Calculated properties

compound  space group  method  result
CuNbTiW  Pmmm, No. 47  TM  density of states within about 0.2 eV of the Fermi level 0.865 states/eV per atom; mean Fermi velocity 3.631 10⁵ m/s
ordered VS₀.₅Se₀.₅Te  R3m, No. 160  HLE17  density of states within about 0.2 eV of the Fermi level 0.496 states/eV per atom; spin polarisation near the Fermi level 47.47 %; largest spin moment on one atom 2.090 μB
AlGa₂N₂Sb  Cm, No. 8  r2SCAN meta-GGA  density of states within about 0.2 eV of the Fermi level 0.195 states/eV per atom
CrRh₄  I4/m, No. 87  DFT-LDA  density of states within about 0.2 eV of the Fermi level 1.292 states/eV per atom; spin polarisation near the Fermi level 6.27 %; largest spin moment on one atom 1.100 μB